{"formula": "Cr5NaS8", "sg": "Cm, No. 8", "xc": "DFT (r2SCAN)", "V/N [A^3/atom]": 18.2}
{"formula": "Sc3Cu3Ga8", "sg": "Immm", "xc": "DFT (r2SCAN)", "V/N [A^3/atom]": 16.0}